With HLE17, we obtain for MgMn3SeSTe2 (No. 6) (remark: not the ground state) a net spin moment of 1.9 μ_B/atom.
Calculations on Al4S2Te3Se (No. 1) with r²SCAN yield a heat of formation of -0.8 eV/atom.